Calculated properties

Q: What does DFT-HSE06 give for Mn₂FeCo (#119)?
A: The density of states within about 0.2 eV of the Fermi level is 0.309 states/eV per atom, the spin polarisation near the Fermi level is -35.53 % and the largest spin moment on one atom is 3.604 μB.

Task: estimate the DFT-r2SCAN result for an In dopant on a Fe site (InFe) in Heusler FeCo₂Ga (sublattice concentration 1/8).
Answer: substitution energy 1.94 eV

Task: estimate the optPBE-vdW result for a Cs dopant on a Ba site (CsBa) in BaAg₂In₂ (#67) (sublattice concentration 1/6) (remark: doubtful: it includes the strain energy of another functional's geometry).
Answer: substitution energy 1.50 eV

Task: estimate the DFT-PBEsol result for a neutral Zr antisite on the Au site (ZrAu) in ZrAuGa₂ (#123) (32-atom host supercell, chemical potentials taken from the elemental phases).
Answer: defect formation energy 0.53 eV

Q: What does DFT-PBEsol give for a (0001) slab of Fe (approximately 8 Å thick) (remark: doubtful)?
A: The net moment is 0.47 μB/atom.

Task: estimate the DFT-HSE06 result for the (001) Cs₂PaF₇ surface (#15) (film thickness 13.9 Å) (remark: doubtful: this method may have relaxed the cell to another structure than the given one).
Answer: ionization energy 9.04 eV

Q: What does DFT-r2SCAN give for the (001) Hf₆Fe₅Ni surface (#71) (film thickness 6.6 Å) (remark: doubtful)?
A: The net moment is 0.47 μB/atom.

Q: What does DFT-r2SCAN give for HfNb₂WC₄ (#8)?
A: The lattice constant a is 10.51 Å, the lattice constant b is 3.168 Å, the lattice constant c is 5.493 Å, the density is 10.99 g/cm³, the mean distance to the nearest neighbour is 2.209 Å and the β of the conventional cell is 100.1 °.

Q: What does DFT-r2SCAN give for In substituting for Ge in MgLu2Ge2 (P4/mbm) (1 in 12)?
A: The density of states within about 0.4 eV of the Fermi level is 0.298 states/eV per atom.

Task: estimate the BLYP result for a (100) slab of Nb₈V₂Mo (thickness: approx. 8 Å, indexing: ordered cell, substitution: W for outermost V) (remark: doubtful).
Answer: density of states within about 0.2 eV of the Fermi level 0.988 states/eV per atom

Q: What does DFT-HSE06 give for a Sn dopant on a Bi site (SnBi) (site 2 of 2) in Sr₃BiO₆ (#148) (sublattice concentration 1/4)?
A: The density of states within about 0.4 eV of the Fermi level is 0.769 states/eV per atom.

Q: What does DFT-HSE06 give for the (010) surface of AuAg3 (C2/m) (8.6 Å film)?
A: The work function is 4.21 eV.